Calculated properties

According to r2SCAN+rVV10, trigonal AgS$_{6}$Ta$_{3}$ in P321, trigonal has a formation energy of -1.09 eV/atom.
According to r2SCAN+rVV10, tetragonal B$_{2}$BaGeO$_{6}$ in I4/m, tetragonal has a formation energy of -2.55 eV/atom.
At the r2SCAN+rVV10 level, RbAg2TaSe4 in I222 shows a formation energy of -0.69 eV/atom.
At the r2SCAN meta-GGA level, rhombohedral Hf$_{2}$ReW$_{3}$ in R$\bar{3}$m, rhombohedral shows a formation energy of -0.26 eV/atom.
According to r2SCAN meta-GGA, cubic LuRh in Pm$\bar{3}$m, cubic has a formation energy of -1.02 eV/atom.
At the rev-vdW-DF2 level, trigonal Bi$_{2}$S$_{2}$Se in P321, trigonal shows a formation energy of -0.39 eV/atom.
According to r2SCAN meta-GGA, monoclinic Al$_{2}$InP$_{3}$ in Cc, monoclinic has a formation energy of -0.62 eV/atom.
At the r2SCAN+rVV10 level, hexagonal Sb$_{3}$Y$_{5}$Zn in P6$_{3}$/mcm, hexagonal shows a formation energy of -0.99 eV/atom.
At the r2SCAN meta-GGA level, La4HfN5 in R-3m shows a formation energy of -1.55 eV/atom.
According to r2SCAN meta-GGA, Zr2Fe3Ni in P-43m has a formation energy of -0.21 eV/atom.
At the r2SCAN+rVV10 level, tetragonal Al$_{3}$CuN$_{5}$P in I$\bar{4}$2m, tetragonal shows a formation energy of -1.17 eV/atom.
At the DFT (PBEsol) level, tetragonal BiMg$_{4}$Pd$_{7}$ in P4/nmm, tetragonal shows a formation energy of -0.51 eV/atom.
At the r2SCAN+rVV10 level, monoclinic CuNb$_{4}$Se$_{8}$ in C2/m, monoclinic shows a formation energy of -0.92 eV/atom.
At the DFT (PBEsol) level, hexagonal HfN$_{18}$Si$_{17}$Ti$_{36}$ in P$\bar{6}$m2, hexagonal shows a formation energy of -1.35 eV/atom.
According to r2SCAN meta-GGA, tetragonal Hf$_{2}$KN$_{5}$OSr$_{2}$Ti in P4/nmm, tetragonal has a formation energy of -1.80 eV/atom.
At the r2SCAN meta-GGA level, orthorhombic aluminum molybdate shows a formation energy of -2.46 eV/atom.
According to r2SCAN+U, cubic Ni$_{5}$O$_{8}$ in P4$_{3}$32, cubic has a formation energy of -0.80 eV/atom.
At the r2SCAN meta-GGA level, orthorhombic CuGa$_{2}$N$_{4}$Ta in Pmn2$_{1}$, orthorhombic shows a formation energy of -0.58 eV/atom.
According to r2SCAN meta-GGA, Fe4Co2GaBi2 in Cmcm has a formation energy of 0.13 eV/atom.
At the r2SCAN meta-GGA level, monoclinic K$_{2}$Na$_{2}$Nb$_{2}$Nd$_{4}$O$_{13}$ in C2/c, monoclinic shows a formation energy of -3.06 eV/atom.
According to r2SCAN meta-GGA, orthorhombic Ga$_{2}$Ru$_{2}$Th in Fddd, orthorhombic has a formation energy of -0.57 eV/atom.
According to optB86b-vdW, monoclinic I$_{2}$NbTe$_{2}$ in C2/m, monoclinic has a formation energy of -0.39 eV/atom.
According to r2SCAN meta-GGA, tetragonal AlCo$_{9}$Ti$_{2}$ in P4/mmm, tetragonal has a formation energy of -0.16 eV/atom.
At the r2SCAN meta-GGA level, cubic Zn$_{17}$Zr$_{3}$ in Im$\bar{3}$, cubic shows a formation energy of -0.20 eV/atom.
At the r2SCAN meta-GGA level, orthorhombic GeSiTi$_{2}$ in Pmn2$_{1}$, orthorhombic shows a formation energy of -0.70 eV/atom.
At the r2SCAN meta-GGA level, trigonal B$_{8}$CdHgPbZr$_{5}$ in P3m1, trigonal shows a formation energy of -0.80 eV/atom.
According to r2SCAN meta-GGA, orthorhombic Al$_{3}$Fe$_{4}$Ga in Cmmm, orthorhombic has a formation energy of -0.17 eV/atom.
At the r2SCAN+rVV10 level, tetragonal Ac$_{7}$RaSb$_{5}$SeTe$_{2}$ in P4/mmm, tetragonal shows a formation energy of -1.67 eV/atom.
According to r2SCAN meta-GGA, tetragonal GaNdO$_{4}$Sr in P4/nmm, tetragonal has a formation energy of -2.94 eV/atom.
At the r2SCAN meta-GGA level, tetragonal lanthanum oxide in P4$_{2}$/nmc, tetragonal shows a formation energy of -3.64 eV/atom. Experiment gives La2O3 (P-3m1) a formation enthalpy of -1790 kJ/mol, or -3.71 eV/atom (298 K).
According to r2SCAN meta-GGA, monoclinic calcium iridate in P2$_{1}$/m, monoclinic has a formation energy of -1.85 eV/atom.
At the r2SCAN+rVV10 level, triclinic CsS$_{3}$Se$_{3}$ in P$\bar{1}$, triclinic shows a formation energy of -0.32 eV/atom.